compound & theory & result \\
\hline
P4/nmm BiOBr(001)/P4mm BaTiO$_{3}$(100) & r2SCAN+rVV10 with HSE06 band edges & valence band offset of BiOBr with respect to BaTiO$_{3}$ -1.27 eV; conduction band offset of BiOBr with respect to BaTiO$_{3}$ -1.76 eV \\
P6$_{3}$/mmc WS$_{2}$(0001)/P3$_{1}$21 GaAsO$_{4}$(0001) & r2SCAN+rVV10 with HSE06 band edges & valence band offset of WS$_{2}$ with respect to GaAsO$_{4}$ 3.25 eV; conduction band offset of WS$_{2}$ with respect to GaAsO$_{4}$ -0.561 eV \\
F$\bar{4}$3m AlAs(100)/Pnma Mg$_{2}$SiO$_{4}$(101) & r2SCAN+rVV10 with HSE06 band edges & valence band offset of AlAs with respect to Mg$_{2}$SiO$_{4}$ 3.40 eV; conduction band offset of AlAs with respect to Mg$_{2}$SiO$_{4}$ -1.40 eV \\
P6$_{3}$/mmc AgAlO$_{2}$(10$\bar{1}$0)/P$\bar{4}$m2 InGaSb$_{2}$(112) [zincblende (110)] & r2SCAN+rVV10 with HSE06 band edges & valence band offset of AgAlO$_{2}$ with respect to InGaSb$_{2}$ -2.14 eV; conduction band offset of AgAlO$_{2}$ with respect to InGaSb$_{2}$ 0.625 eV \\
P4$_{2}$/mnm SnO$_{2}$(100)/P$\bar{6}$m2 GaSe(0001) & r2SCAN+rVV10 with HSE06 band edges & valence band offset of SnO$_{2}$ with respect to GaSe -2.87 eV; conduction band offset of SnO$_{2}$ with respect to GaSe -1.79 eV \\
R3c Ag$_{3}$AsSe$_{3}$(11$\bar{2}$0)/P4$_{2}$/mnm MgF$_{2}$(110) & r2SCAN+rVV10 with HSE06 band edges & valence band offset of Ag$_{3}$AsSe$_{3}$ with respect to MgF$_{2}$ 6.29 eV; conduction band offset of Ag$_{3}$AsSe$_{3}$ with respect to MgF$_{2}$ -2.00 eV \\
I$\bar{4}$2m Cu$_{2}$ZnGeSe$_{4}$(101)/Fm$\bar{3}$m Li$_{2}$O(111) & r2SCAN+rVV10 with HSE06 band edges & valence band offset of Cu$_{2}$ZnGeSe$_{4}$ with respect to Li$_{2}$O 0.684 eV; conduction band offset of Cu$_{2}$ZnGeSe$_{4}$ with respect to Li$_{2}$O -5.19 eV \\
P4/nmm SnO(001)/C2/c BiVO$_{4}$(010) & r2SCAN+rVV10 with HSE06 band edges & valence band offset of SnO with respect to BiVO$_{4}$ 2.42 eV; conduction band offset of SnO with respect to BiVO$_{4}$ -0.480 eV \\
P6$_{3}$/mmc GaSe(0001)/R$\bar{3}$c Al$_{2}$O$_{3}$(0001) & r2SCAN+rVV10 with HSE06 band edges & valence band offset of GaSe with respect to Al$_{2}$O$_{3}$ 1.81 eV; conduction band offset of GaSe with respect to Al$_{2}$O$_{3}$ -4.60 eV \\
Cc Ga$_{2}$Se$_{3}$(010)/P$\bar{4}$m2 AlInP$_{2}$(100) [zincblende (110)] & r2SCAN+rVV10 with HSE06 band edges & valence band offset of Ga$_{2}$Se$_{3}$ with respect to AlInP$_{2}$ -0.455 eV; conduction band offset of Ga$_{2}$Se$_{3}$ with respect to AlInP$_{2}$ -0.586 eV \\
Pm$\bar{3}$m ScF$_{3}$(100)/C2/c Li$_{3}$TaO$_{4}$(001) & r2SCAN+rVV10 with HSE06 band edges & valence band offset of ScF$_{3}$ with respect to Li$_{3}$TaO$_{4}$ -2.07 eV; conduction band offset of ScF$_{3}$ with respect to Li$_{3}$TaO$_{4}$ 0.566 eV \\
F$\bar{4}$3m AlP(110)/P4mm BaTiO$_{3}$(110) & r2SCAN+rVV10 with HSE06 band edges & valence band offset of AlP with respect to BaTiO$_{3}$ 2.85 eV; conduction band offset of AlP with respect to BaTiO$_{3}$ 1.83 eV \\
Fm$\bar{3}$m K$_{2}$Te(110)/Pn$\bar{3}$m Cu$_{2}$O(110), lattice match 2 & r2SCAN+rVV10 with HSE06 band edges & valence band offset of K$_{2}$Te with respect to Cu$_{2}$O -0.855 eV; conduction band offset of K$_{2}$Te with respect to Cu$_{2}$O -0.0261 eV \\
P-3m1 Cs2PtC2(10-10) on I41/amd TiO2(101) & r2SCAN+rVV10 with HSE06 band edges & valence band offset of Cs$_{2}$PtC$_{2}$ with respect to TiO$_{2}$ 3.22 eV; conduction band offset of Cs$_{2}$PtC$_{2}$ with respect to TiO$_{2}$ 1.15 eV \\
P4/nmm LaSF(001)/F$\bar{4}$3m GaAs(100) & r2SCAN+rVV10 with HSE06 band edges & valence band offset of LaSF with respect to GaAs -2.47 eV; conduction band offset of LaSF with respect to GaAs -1.42 eV \\
P2/c LuTaO4(010) on P21/m Zn3Mo2O9(001) & r2SCAN+rVV10 with HSE06 band edges & valence band offset of LuTaO$_{4}$ with respect to Zn$_{3}$Mo$_{2}$O$_{9}$ -0.907 eV; conduction band offset of LuTaO$_{4}$ with respect to Zn$_{3}$Mo$_{2}$O$_{9}$ 0.397 eV \\